{"formula": "PtSn2Se6", "sg": "#148", "xc": "r²SCAN+D3(BJ)", "enthalpy of formation [eV/atom]": -0.5}
{"formula": "Cu2CdGeSe3Te", "sg": "#8", "xc": "r2SCAN meta-GGA", "enthalpy of formation [eV/atom]": -0.4}
{"formula": "Sn3C6Si", "sg": "R3m", "xc": "PET-OMat-S (machine-learned potential)", "enthalpy of formation [eV/atom]": 1.0}
{"formula": "Sr3Sc2Cu2O5Te2", "sg": "I4/mmm", "xc": "r2SCAN meta-GGA", "enthalpy of formation [eV/atom]": -2.5}
{"formula": "Na2Mg2PAs", "sg": "#99", "xc": "SCAN", "remark": "doubtful: it includes the strain energy of another functional's geometry", "enthalpy of formation [eV/atom]": -0.8}
{"formula": "NaIn2GaI4", "sg": "#10", "xc": "r2SCAN meta-GGA", "enthalpy of formation [eV/atom]": -0.8}
{"formula": "BaNi3Cu2", "sg": "P6/mmm", "xc": "AM05", "enthalpy of formation [eV/atom]": 0.1}
{"formula": "WMoRhRu", "sg": "#47", "xc": "DFT-LDA", "enthalpy of formation [eV/atom]": -0.1}
{"formula": "Ag2ScBO4", "sg": "I-4", "xc": "DFT (PBEsol)", "enthalpy of formation [eV/atom]": -1.8}
{"formula": "Ni4Ag4Ge", "sg": "#139", "xc": "DFT (PBEsol)", "enthalpy of formation [eV/atom]": 0.2}
{"formula": "K2MgZnAu2Se4", "sg": "#21", "xc": "DFT (PBEsol)", "enthalpy of formation [eV/atom]": -0.8}
{"formula": "Heusler LuCu2In", "xc": "HSE06 hybrid DFT", "enthalpy of formation [eV/atom]": -0.4}
{"formula": "Hf2Ir", "sg": "I4/mcm", "xc": "DFT-LDA", "remark": "doubtful: it includes the strain energy of another functional's geometry", "enthalpy of formation [eV/atom]": -0.7}
{"formula": "TiTaRu4Al2", "sg": "#123", "xc": "AM05", "enthalpy of formation [eV/atom]": -0.7}
{"formula": "SrMgTi2SnO8", "sg": "#8", "xc": "MACE-MPA-0 (machine-learned potential)", "enthalpy of formation [eV/atom]": -2.8}
{"formula": "Sr2AuCu", "sg": "#38", "xc": "HSE06 hybrid DFT", "remark": "doubtful: it includes the strain energy of another functional's geometry", "enthalpy of formation [eV/atom]": -0.4}
{"formula": "TiCoIrAl", "sg": "#47", "xc": "HSE06 hybrid DFT", "remark": "doubtful: it includes the strain energy of another functional's geometry", "enthalpy of formation [eV/atom]": -0.9}
{"formula": "MgLaAg2Zn2", "sg": "#164", "xc": "r²SCAN+D3(BJ)", "enthalpy of formation [eV/atom]": -0.2}
{"formula": "Na2In3Br2Cl3", "sg": "Cm", "xc": "r2SCAN meta-GGA", "enthalpy of formation [eV/atom]": -1.3}
{"formula": "EuMnCoP2", "sg": "#119", "xc": "PET-OMat-S (machine-learned potential)", "enthalpy of formation [eV/atom]": -0.9}
{"formula": "Ba2HfPdO6", "sg": "#225", "xc": "DFT (PBEsol)", "enthalpy of formation [eV/atom]": -2.5}
{"formula": "Mg2La3Ag", "sg": "#123", "xc": "PET-OMat-S (machine-learned potential)", "enthalpy of formation [eV/atom]": -0.2}
{"formula": "K2SrCdNiS4", "sg": "Cm", "xc": "HSE06 hybrid DFT", "remark": "doubtful: it includes the strain energy of another functional's geometry", "enthalpy of formation [eV/atom]": -1.2}
{"formula": "BaCa2Sb2", "sg": "#164", "xc": "HSE06 hybrid DFT", "enthalpy of formation [eV/atom]": -1.2}
{"formula": "CaCuSi2", "sg": "P63/mmc", "xc": "HSE06 hybrid DFT", "remark": "doubtful: it includes the strain energy of another functional's geometry", "enthalpy of formation [eV/atom]": -0.2}
{"formula": "Hf3TeS2H3Br3", "sg": "Cm", "xc": "r²SCAN+D3(BJ)", "enthalpy of formation [eV/atom]": -1.3}
{"formula": "NaLi2S9", "sg": "#44", "xc": "r²SCAN+D3(BJ)-ATM", "enthalpy of formation [eV/atom]": -0.6}
{"formula": "K2PbBi2", "sg": "#72", "xc": "PET-MAD-S 1.6 (machine-learned potential)", "enthalpy of formation [eV/atom]": -0.3}
{"formula": "Sc6CuP2", "sg": "#189", "xc": "HSE06 hybrid DFT", "enthalpy of formation [eV/atom]": -0.8}
{"formula": "In2Al4N3As3", "sg": "#156", "xc": "r²SCAN+SOC", "enthalpy of formation [eV/atom]": -0.4}
{"formula": "Ba2Zn4AlGaCd2", "sg": "#38", "xc": "r2SCAN meta-GGA", "enthalpy of formation [eV/atom]": -0.3}
{"formula": "Sr2AgO2Br", "sg": "#166", "xc": "SevenNet-l3i5 (machine-learned potential)", "enthalpy of formation [eV/atom]": -2.0}